Calculated properties

| formula | symmetry | case | functional | remark | E_form [eV] |
|---|---|---|---|---|---|
| orthorhombic BaMg₄Pd | Pmma, orthorhombic | neutral Ba monovacancy, 24-atom supercell, referenced to the pure elements | DFT-r2SCAN | - | 2.1 |
| WV3SeTe7 | R3m | neutral W-on-Te antisite (site 6 of 7), 36-atom cell, from the pure elements | rVV10 | - | 3.5 |
| orthorhombic Ta₂Rh₃Ni₃ | Pmmm, orthorhombic | neutral antisite Ni on the Rh sublattice (site 1 of 3), 32-atom supercell, referenced to the pure elements | PET-OMat-S (machine-learned potential) | - | 0.6 |
| rhombohedral Li₄RuH₆ | R3̄c, rhombohedral | neutral H monovacancy, 44-atom supercell, referenced to the pure elements | DFT-PBEsol | - | 1.7 |
| trigonal Bi₄Sb₂Se₃Te₆ | P3m1, trigonal | neutral Bi monovacancy (site 2 of 4), 45-atom supercell, referenced to the pure elements | r²SCAN+D3(BJ) | - | 3.1 |
| tetragonal AgBGeO₄ | I4̄, tetragonal | neutral Ge monovacancy, 28-atom supercell, referenced to the pure elements | vdW-DF2 | doubtful: it includes the strain energy of another functional's geometry | 6.2 |
| monoclinic Sn₂Ge₃SSe₄ | Cm, monoclinic | neutral Ge monovacancy (site 3 of 3), 30-atom supercell, referenced to the pure elements | DFT-PBEsol | - | 0.5 |
| NaH3O2 | Pbca | neutral Na vacancy, 48-atom cell, from the pure elements | SevenNet-l3i5+D3(BJ) (machine-learned potential) | - | 3.9 |
| rhombohedral Sc₂In₂S | R3̄m, rhombohedral | neutral antisite In on the Sc sublattice, 35-atom supercell, referenced to the pure elements | DFT-r2SCAN | - | 1.6 |
| Ga5AlAs3Sb3 | P3m1 | neutral As-on-Ga antisite (site 3 of 5), 48-atom cell, from the pure elements | vdW-DF3-opt2 | doubtful: it includes the strain energy of another functional's geometry | 1.4 |
| rhombohedral GaAl₆P₆As | R3m, rhombohedral | neutral antisite Ga on the Al sublattice (site 5 of 6), 42-atom supercell, referenced to the pure elements | DFT-PBEsol | - | 0.3 |
| Al2SnTe | I-42d | neutral Al-on-Te antisite, 32-atom cell, from the pure elements | PET-OMat-S+D3(BJ) (machine-learned potential) | - | 2.7 |
| Zr2Pt3S5Se5 | P3m1 | neutral Se interstitial, 45-atom cell, from the pure elements | optB88-vdW | doubtful: it includes the strain energy of another functional's geometry | 2.0 |
| Ti3Si5C8 | Pm | neutral C vacancy (site 6 of 8), 32-atom cell, from the pure elements | r²SCAN+D3(BJ)-ATM | - | 2.3 |
| triclinic Cd₄Hg₃Te₇ | P1, triclinic | neutral Hg monovacancy (site 3 of 3), 28-atom supercell, referenced to the pure elements | PET-OMAD-S (machine-learned potential) | - | 1.6 |
| tetragonal HfRh₂Ga | P4/mmm, tetragonal | neutral Hf monovacancy, 32-atom supercell, referenced to the pure elements | DFT-PBEsol | - | 1.9 |
| orthorhombic NaSrTa₂O₆ | Cmmm, orthorhombic | neutral O monovacancy (site 2 of 3), 30-atom supercell, referenced to the pure elements | DFT-r2SCAN | - | 6.9 |
| orthorhombic Pt₂Pd₄B | Fddd, orthorhombic | neutral Pt monovacancy, 28-atom supercell, referenced to the pure elements | optB88-vdW | doubtful: it includes the strain energy of another functional's geometry | 1.2 |
| tetragonal CoNiCu₃Al₅ | P4mm, tetragonal | neutral Cu monovacancy (site 1 of 3), 40-atom supercell, referenced to the pure elements | DFT-PBEsol | - | 0.4 |
| rhombohedral KLuO₂ | R3̄m, rhombohedral | neutral Lu monovacancy, 28-atom supercell, referenced to the pure elements | DFT-PBEsol | - | 12.3 |
| trigonal Sn₃Ge₁₁Si₂ | P3m1, trigonal | neutral Sn monovacancy (site 2 of 3), 48-atom supercell, referenced to the pure elements | DFT-r2SCAN | doubtful | 2.1 |
| tetragonal LaZnGa₃ | I4mm, tetragonal | neutral antisite La on the Zn sublattice, 25-atom supercell, referenced to the pure elements | r²SCAN+SOC | - | 2.7 |
| trigonal CdZn₂S₂Te | P3m1, trigonal | neutral antisite Zn on the Cd sublattice, 24-atom supercell, referenced to the pure elements | vdW-DF3-opt2 | doubtful: it includes the strain energy of another functional's geometry | -0.3 |
| MgCd6HgTe8 | P1 | neutral Hg interstitial, 32-atom cell, from the pure elements | DFT-HSE06 | doubtful: it includes the strain energy of another functional's geometry | 1.4 |
| In7P4Sb3 | P1 | neutral In-on-P antisite (site 3 of 4), 28-atom cell, from the pure elements | PET-MAD-S 1.6 (machine-learned potential) | - | 2.0 |
| cubic CeAgCd₂ | Fm3̄m, cubic | neutral Ce monovacancy, 32-atom supercell, referenced to the pure elements | TM | doubtful: it includes the strain energy of another functional's geometry | 0.6 |
| triclinic In₃Ga₃AlSb₇ | P1, triclinic | neutral Al self-interstitial, 28-atom supercell, referenced to the pure elements | DFT-PBEsol | doubtful: it includes the strain energy of another functional's geometry | 1.7 |
| orthorhombic Ga₃Al₃As₂Sb₄ | Pmm2, orthorhombic | neutral antisite Ga on the Sb sublattice (site 1 of 3), 24-atom supercell, referenced to the pure elements | PET-MAD-S 1.6 (machine-learned potential) | - | 1.7 |
| monoclinic CaMgAl | C2/m, monoclinic | neutral antisite Mg on the Al sublattice, 36-atom supercell, referenced to the pure elements | OFR2 | doubtful: it includes the strain energy of another functional's geometry | 0.3 |
| trigonal NbSnPtS₆ | P3m1, trigonal | neutral S monovacancy (site 2 of 6), 36-atom supercell, referenced to the pure elements | DFT-r2SCAN | doubtful: it includes the strain energy of another functional's geometry | 1.8 |
| tetragonal ScTiP | P4/nmm, tetragonal | neutral N in an interstitial position, 48-atom supercell, referenced to the pure elements | r²SCAN+D3(BJ) | - | -1.9 |
| Mg14AgIn | P4/mmm | neutral Mg vacancy (site 5 of 5), 32-atom cell, from the pure elements | DFT-PBEsol | - | 0.8 |